PBEsol predicts that Sc₂Pt₆B in Fm3̄m has a ΔH_f of -1.0 eV per atom. r2SCAN+SOC predicts that PdPtAgZn in I4/mmm has a ΔH_f of -0.3 eV per atom. mBEEF gives Mg₅Ir₆Al in Immm (remark: doubtful: it includes the strain energy of another functional's geometry) a ΔH_f of -0.4 eV per atom. AM05 gives Ru₂TiNiAl₄ in P4mm (remark: doubtful: it includes the strain energy of another functional's geometry) a ΔH_f of -0.6 eV per atom.